Calculated properties

Calculations on lutetium oxyiodide (P4/nmm, no. 129) with r2SCAN+rVV10 yield a mean Bader charge (Lu) of 2.13 e, a mean Bader charge (O) of -1.42 e and a mean Bader charge (I) of -0.71 e.